β-Si₃N₄(0001) (6.0 OH/nm², 6.0 NH/nm²) after uptake of 0.7 HCl/nm², reaction HCl(g) → HCl(surface, split or whole), 1.50 nm² cell by rev-vdW-DF2//r2SCAN+rVV10 (remark: not checked against measurements; the starting surface has a lower form) -> average reaction energy from zero to this coverage -0.47 eV
H-terminated diamond(100)-(2×1), one H per dimer atom, at an adsorbed HCl density of 1.0 per nm², reaction HCl(g) → HCl(surface, split or whole), 1.01 nm² cell by HSE06//r2SCAN+rVV10 (remark: r2SCAN+rVV10 missed its lab check on metals; a rebuilt layer, which a real surface needn't reach) -> average reaction energy from zero to this coverage 1.31 eV
initially bare Si(100), with buckled dimers (p(2×2)), after adsorbing 3.4 I per nm², reaction 1/2 I2(g) → I(surface), 1.18 nm² cell by HSE06//r2SCAN+rVV10 (remark: r2SCAN+rVV10 missed its lab check on metals) -> average reaction energy from zero to this coverage -1.83 eV, average ΔE of reaction over the coverage range from 1.7 per nm² to the present coverage -1.81 eV
initially bare 4H-SiC(11-20), after adsorbing 29.8 H per nm², reaction 1/2 H2(g) → H(surface), 1.07 nm² cell by HSE06//r2SCAN+rVV10 (remark: r2SCAN+rVV10 missed its lab check on metals; a rebuilt layer, which a real surface needn't reach) -> average reaction energy from zero to this coverage -0.66 eV, average ΔE of reaction over the coverage range from 22.4 per nm² to the present coverage -0.14 eV
Ge(110), with one H on each top Ge atom, after adsorbing 26.5 O per nm², reaction O(g) → O(surface), 1.36 nm² cell by rev-vdW-DF2//r2SCAN+rVV10 (remark: r2SCAN+rVV10 missed its lab check on metals; a rebuilt layer, which a real surface needn't reach) -> average reaction energy from zero to this coverage -5.60 eV
initially unpassivated rhodium (111) surface with chlorine adsorbed to an areal density of 12.1 atoms/nm², reaction HCl(g) → Cl(surface) + 1/2 H2(g), 0.75 nm² cell by r2SCAN+rVV10 (remark: this method missed its lab check; a rebuilt layer, which a real surface needn't reach; r2SCAN+rVV10's magnetism here may be an artefact) -> average reaction energy from zero to this coverage -0.64 eV
initially unpassivated silver (111) surface with nitrogen adsorbed to an areal density of 3.5 atoms/nm², reaction N(g) → N(surface), 0.86 nm² cell by r2SCAN+rVV10 (remark: this method missed its lab check; a rebuilt layer, which a real surface needn't reach) -> average reaction energy from zero to this coverage -2.12 eV
initially bare Nb(110), after adsorbing 19.6 S per nm², reaction 1/2 S2(g) → S(surface), 0.92 nm² cell by RPBE//r2SCAN+rVV10 (remark: r2SCAN+rVV10 missed its lab check; a rebuilt layer, which a real surface needn't reach) -> average reaction energy from zero to this coverage -2.54 eV, average ΔE of reaction over the coverage range from 13.0 per nm² to the present coverage -2.09 eV
tetragonal SrTiO₃(001) (TiO₂ termination), clean at the outset, after O→Cl exchange of 2.5 O per nm² with 2 Cl per O removed, reaction O(surface) + Cl2(g) → 2 Cl(surface) + 1/2 O2(g), 1.21 nm² cell by rev-vdW-DF2//r2SCAN+rVV10 (remark: not checked against measurements) -> average reaction energy from zero to this coverage -1.01 eV
initially unpassivated molybdenum (211) surface with sulfur adsorbed to an areal density of 8.3 atoms/nm², reaction 1/2 S2(g) → S(surface), 0.97 nm² cell by RPBE//r2SCAN+rVV10 (remark: r2SCAN+rVV10 missed its lab check; a rebuilt layer, which a real surface needn't reach; r2SCAN+rVV10's magnetism here may be an artefact) -> average reaction energy from zero to this coverage -2.79 eV, average ΔE of reaction over the coverage range from 6.2 per nm² to the present coverage -2.27 eV
initially bare α-Al2O3(1-102), after replacing 8.2 O per nm² by S, reaction O(surface) + H2S(g) → S(surface) + H2O(g), 1.22 nm² cell by RPA@PBEsol//r2SCAN+rVV10 (remark: not checked against measurements; a rebuilt layer, which a real surface needn't reach) -> average reaction energy from zero to this coverage 0.80 eV
rearranged form of bare monoclinic ZrO2(001), after replacing 5.6 O per nm² by 2 Br each, reaction O(surface) + Br2(g) → 2 Br(surface) + 1/2 O2(g), 1.07 nm² cell by rev-vdW-DF2//r2SCAN+rVV10 (remark: not checked against measurements; a rebuilt layer, which a real surface needn't reach) -> average reaction energy from zero to this coverage 0.45 eV
initially bare monoclinic WO3(001), after replacing 0.9 O per nm² by 2 F each, reaction O(surface) + F2(g) → 2 F(surface) + 1/2 O2(g), 1.08 nm² cell by HSE06//r2SCAN+rVV10 (remark: not checked against measurements) -> average reaction energy from zero to this coverage -3.81 eV
Br-for-OH exchanged GaN(10-10) at 4.1 per nm², with one OH on each top Ga and one H on each top N before the exchange, reaction OH(surface) + HBr(g) → Br(surface) + H2O(g), 0.99 nm² cell by r2SCAN+rVV10 (remark: not checked against measurements) -> average reaction energy from zero to this coverage -0.55 eV, average ΔE of reaction over the coverage range from 2.0 per nm² to the present coverage -0.44 eV
(100) surface of Si₀.₅Ge₀.₅, reconstructed p(2×2) with buckled dimers and initially bare, after adsorbing 8.2 Cl per square nanometre, reaction 1/2 Cl2(g) → Cl(surface), 1.23 nm² cell by RPBE//r2SCAN+rVV10 (remark: r2SCAN+rVV10 missed its lab check on metals; a rebuilt layer, which a real surface needn't reach; one random arrangement of the alloy) -> average reaction energy from zero to this coverage -1.84 eV, average ΔE of reaction over the coverage range from 6.5 per nm² to the present coverage -1.16 eV
initially clean, siloxane-terminated α-quartz SiO₂(0001) with 2.8 O/nm² replaced by Cl (2 Cl per O), reaction O(surface) + 2 HCl(g) → 2 Cl(surface) + H2O(g), 1.44 nm² cell by rev-vdW-DF2//r2SCAN+rVV10 (remark: not checked against measurements; a rebuilt layer, which a real surface needn't reach) -> average reaction energy from zero to this coverage -0.51 eV, average ΔE of reaction over the coverage range from 1.4 per nm² to the present coverage -0.96 eV
initially unpassivated palladium (111) surface with oxygen adsorbed to an areal density of 7.6 atoms/nm², reaction O(g) → O(surface), 0.79 nm² cell by r2SCAN+rVV10 (remark: this method missed its lab check; a rebuilt layer, which a real surface needn't reach; its electronic state is in doubt; r2SCAN+rVV10's magnetism here may be an artefact) -> average reaction energy from zero to this coverage -3.95 eV
initially bare MgO(100) with 5.7 O per nm² removed and 2 Cl put in place of each, reaction O(surface) + Cl2(g) → 2 Cl(surface) + 1/2 O2(g), 1.41 nm² cell by HSE06//r2SCAN+rVV10 (remark: not checked against measurements; a rebuilt layer, which a real surface needn't reach) -> average reaction energy from zero to this coverage -0.31 eV
initially bare rutile SnO2(110), after adsorbing 1.6 H per nm², reaction H(g) → H(surface), 1.29 nm² cell by RPBE//r2SCAN+rVV10 (remark: not checked against measurements; electrons probably enter the slab's conduction band, so it's sensitive to the cell and method; sensitive to the slab's thickness) -> average reaction energy from zero to this coverage -3.33 eV